Calculated properties

[derived from G0W0 from r2SCAN (with r2SCAN's spin-orbit coupling added)] K4HgP2 in R-3m: calculated distance of the quasiparticle gap (G₀W₀ with SOC) from 2.3 eV = 0.17 eV